formula; symmetry; method; largest lasting moment of a d shell in the paramagnet [μB]; largest instantaneous moment of a d shell [μB]; mass enhancement of the quasiparticles
Y2CoIr2Rh; C2/m; PBEsol+DMFT; 0.414; 1.537; 1.285